{"compound": "tetragonal ordered AlAs0.5P0.5", "space_group": "P-4m2", "method": "PET-OMAD-S (machine-learned potential)", "energy of mixing from AlP and AlAs in the F-43m structure [meV/atom]": 5.104}
{"compound": "Bi2InSbTe6", "system": "neutral vacancy on the Bi sublattice (site 1 of 2) in a sheet, supercell of 20 atoms", "method": "LDA", "work function [eV]": 5.43}
{"compound": "rhombohedral ordered MgS0.5Se0.5", "space_group": "R3m", "system": "neutral O interstitial defect, 32-atom supercell, elemental reference states", "method": "SCAN", "remark": "doubtful: it includes the strain energy of another functional's geometry", "formation energy [eV]": -0.90}
{"compound": "monoclinic NaBiO2", "space_group": "C2/c", "method": "HSE06@PBE", "calculated smallest direct gap [eV]": 1.969}